Computed values

Within RPBE//r2SCAN+rVV10, the etch step HCl(g) → Cl (on 1 Ti) + H (on 1 O), with the surface's Ti-F formed (HCl splitting its H-Cl bond, starting over Ti and O) on fluorinated anatase TiO2(001) with 4.7 terminal F per nm² (1.28 nm² surface cell) (remark: not checked against measurements) is found to have an activation energy from the adsorbed state of 0.23 eV, a TS energy relative to separated reactants of 0.63 eV, a transition-state energy relative to the final state, ETS − EFS of 0.39 eV and an effective activation energy Ea,eff (largest uphill climb from any state to a later one) of 0.63 eV.
Within PBE0-D3(BJ)/SMD//B3LYP-D4, the wet chemical oxidation of the Si-Ge bond in SiGe (cluster model Si(GeH3)3-GeH3) by ClO⁻ in water (oxidation in a single elementary step, 1 molar etchant, 3 more waters included explicitly) (remark: this method missed its lab check) is found to have a ΔGRC relative to isolated reactants (T = 25 °C) of 26.2 kJ/mol, a Gibbs energy of the transition state relative to the separated reactants (Si-O forms, Ge-O forms, Si-Ge breaks and O-Cl breaks, 25 °C) of 68.2 kJ/mol and a free energy of the product complex with respect to the isolated reactants at 25 °C of -333.0 kJ/mol.
Within HSE06 on r2SCAN geometries, substitutional C on the Ge site at the Lomer dislocation core in germanium (Ge) (Fd-3m, #227) (Burgers vector 1/2⟨110⟩, line along ⟨110⟩, glide plane (001), core structure: 5/7 ring, one defect per 16.1 Å of line) (remark: the same calculation in r2SCAN missed its lab check in Si; an electronic state is unsure; the crystal between the cell's cores is strongly sheared) is found to have a defect–dislocation interaction energy at defect charge q = 0, with attraction counted as positive of 1.65 eV.
Within hybrid DFT (HSE06), a copper atom occupying a silicon lattice site in silicon carbodiimide nitride (Si2CN4) (Aea2, #41) is found to have a nearest-neighbour Cu–N distance, charge state +2 of 1.91 Å, a Cu off-site displacement, q = +2 of 1.53 Å, a nearest-neighbour Cu–C distance, charge state +1 of 1.82 Å, a Cu off-site displacement, q = +1 of 1.55 Å, a nearest-neighbour Cu–N distance, charge state -1 of 1.87 Å and a Cu off-site displacement, q = -1 of 0.25 Å.
The silicon-beryllium pair (Si_Al–Be_Al) in 2H-aluminum nitride (charge +1, spin 1/2, about Cs symmetry, nucleus: N with 4 Al at 1.89 to 1.90 Å, 2.89 Å from the atom with the most spin, mean of 2 alike) was studied in hybrid DFT (HSE06), where its isotropic hyperfine parameter A_iso of ¹⁴N equals 3.50 MHz, its ¹⁴N dipolar HFCC A_dip (A∥ = A_iso + 2A_dip) equals 2.48 MHz, its ¹⁴N nuclear quadrupole coupling constant equals 0.21 MHz, its asymmetry parameter of the electric-field-gradient (EFG) tensor equals 0.45, its ∫(ρ↑ − ρ↓) dV over the atom's Voronoi cell equals 0.043 electrons and its local s-channel spin population (PAW-sphere projection) equals 0.002 electrons.
an O vacancy with added N near the interface of monoclinic HfO2(001) on amorphous SiO2 (5.9 Å into the monoclinic HfO2 from interface 1) was studied in DFT (r2SCAN) (remark: one site in one model; shallow levels aren't counted), where its favored charge state at EF = EV of monoclinic HfO2 equals 4 e and its lowest-energy charge state with EF at the CBM of monoclinic HfO2 equals -1 e.
Within rev-vdW-DF2, an ordered monolayer of the thiol C10H5F17S (R-SH → RS* + H*, R = 1H,1H,2H,2H-perfluorodecyl, H* on a surface anion) on bare tetragonal SrTiO3(001), SrO-ended (surface density 3.3 molecules per nm², 1 in each cell) (remark: this kind of calculation missed its lab check; such tilts were far too large) is found to have a cant angle of the chains from the surface normal of 29 °.
Within B3LYP-D4/C-PCM, the wet-etch step in which H3PO4 in water breaks the Sc-O bond of the Sc2O3 cluster model ScF2(H2O)-OSc(OH)2(H2O) (plus 3 explicit H2O, etchant conc. 1 M, route beginning with attachment of the incoming group to the metal) (remark: this method missed its lab check; the metal has fewer neighbors than in many solids, so may react far more easily than its film; the metal may hold too few waters; ωB97M-V's barriers on metals are below measured ones; forms with a further bridge, which can be much lower, were left out) is found to have a free energy rise between the two structures that determine the ωB97M-V barrier (25 °C) of 37.6 kJ/mol.